First-principles data

With r2SCAN+rVV10 shifted to the HSE06 gap, we obtain for Cl8 Pu1 Sn2 Tl1 (P-1, no. 2) a direct absorption onset at α = 1 μm⁻¹ of 3.69 eV, a calculated absorption edge offset above Eg of 0.40 eV, a direct absorption onset at α = 10 μm⁻¹ of 5.81 eV, a direct optical absorption coefficient α at λ = 589 nm of 0.00 per μm and an ideal PCE at 0.5 μm absorber thickness (direct transitions only) of 0.5 %.
With r2SCAN, we obtain for Cu1 Na1 S2 (Pnnm, no. 58) a b-axis hole mass mh,b of 2.0 m₀, a mh* along c of 2.6 m₀ and a m*h,a of 2.7 m₀.
With r2SCAN, we obtain for B2 O6 Sr3 (Pnnm, no. 58) a shortest B–O bond length of 1.38 angstrom and a shortest Sr–O bond length of 2.46 angstrom.
Calculations on Be2 Co3 Si1 (P-3m1, no. 164) with r2SCAN yield an average QTAIM atomic volume of Co of 13.6 Å3, an average QTAIM atomic volume of Be of 1.9 Å3 and an average QTAIM atomic volume of Si of 9.8 Å3.
With r2SCAN, we obtain for Ni3 Sc4 Si1 (Pmm2, no. 25) (remark: metallic, and in good metals electrons carry most of the heat) a ratio of bulk modulus to shear modulus of 3.47, a longitudinal sound velocity of 5.41 km s⁻¹, a transverse acoustic velocity of 2.47 km s⁻¹, a mean sound velocity vm of 2.78 km s⁻¹, a TD of 323 K and a glass limit of κ_lat of 0.87 W/m-K.
With r2SCAN, we obtain for In3 Pd1 Sn2 Sr3 (P-62m, no. 189) a D(EF) of 0.39 per eV per atom.
Calculations on Cu1 Na2 P1 S4 (I-4, no. 82) with r2SCAN yield a hole effective mass mh* in the (001) plane of 4.3 m₀ and a mh* along c of 3.0 m₀.
Calculations on BaMgGa4 (P6/mmm) with r2SCAN yield a lightness in the CIE L*a*b* color space of 83, an a* (CIELAB colour) of 0.00, a CIELAB b* of -1 and a C* (CIELAB color) of 1.
Calculations on Sb2 Sc1 Y2 Zr1 (Immm, no. 71) with r2SCAN+rVV10 yield an electronic density of states N(EF) with SO coupling of 0.76 per eV per atom.
Calculations on C1 O5 Sb2 (Cm, no. 8) with r2SCAN+rVV10 yield a ratio of bulk modulus to shear modulus of 1.67, a longitudinal sound velocity of 3.47 km s⁻¹, a transverse acoustic velocity of 2.00 km s⁻¹, a mean sound velocity vm of 2.23 km s⁻¹, a TD of 274 K and a glass limit of κ_lat of 0.71 W/m-K.
Calculations on K3 Pa1 S8 Y3 (R-3m, no. 166) with HSE06 yield a calculated minimum direct band gap of 1.80 eV.
Calculations on Ag1 Cl3 Cs2 (Pnma, no. 62) with r2SCAN+rVV10 yield a C44 of 8.4 GPa, a C55 of 9.7 GPa and a C66 of 7.0 GPa.